Computed values

In5GaBi6 (P-4m2) by DFT (r2SCAN) (remark: doubtful: it includes the strain energy of another functional's geometry) => E$_{form}$ 0.02 eV per atom
tetragonal Ba$_{2}$AlSbO$_{6}$ (P4/mmm) by SevenNet-l3i5 (machine-learned potential) => E$_{form}$ -2.38 eV per atom
tetragonal AgAuRe$_{2}$O$_{8}$ (I$\bar{4}$) by DFT (r2SCAN) (remark: doubtful: it includes the strain energy of another functional's geometry) => E$_{form}$ -1.19 eV per atom
rhombohedral Sr$_{3}$FeNiO$_{6}$ (R$\bar{3}$c) by PBE+U => E$_{form}$ -2.35 eV per atom
cubic Zr$_{4}$C$_{3}$N (Pm$\bar{3}$m) by DFT (PBEsol) => E$_{form}$ -1.23 eV per atom
orthorhombic AuCuSn$_{2}$ (Pmma) by DFT (PBE) => E$_{form}$ -0.06 eV per atom
tetragonal Sr$_{3}$HfSnO$_{7}$ (I4mm) by DFT (r2SCAN) (remark: doubtful: it includes the strain energy of another functional's geometry) => E$_{form}$ -3.12 eV per atom
CoRu3Ge2Si2 (Pm) by SCAN (remark: doubtful: it includes the strain energy of another functional's geometry) => E$_{form}$ -0.42 eV per atom
rhombohedral Li$_{2}$TaNbSe$_{6}$ (R$\bar{3}$) by SevenNet-l3i5 (machine-learned potential) => E$_{form}$ -0.78 eV per atom
rhombohedral Bi$_{5}$As$_{3}$ (R3m) by PET-OMAD-S (machine-learned potential) => E$_{form}$ 0.02 eV per atom
In4Sb3Bi (Cm) by LAK (remark: doubtful: it includes the strain energy of another functional's geometry) => E$_{form}$ -0.24 eV per atom
trigonal Si$_{3}$GeSn$_{2}$ (P3m1) by DFT (PBE) => E$_{form}$ 0.18 eV per atom